First-principles data

Compound, Space group, System, Theory, Grain-interior phonon thermal conductivity parallel to a at 100 nm grain size [W m-1 K-1], κL along b in a single 100 nm grain [W m-1 K-1], Grain-interior phonon thermal conductivity parallel to c at 100 nm grain size [W m-1 K-1]
Rb2PbThSe4, No. 10, at 300 K, r2SCAN+rVV10, 1.1, 1.3, 0.81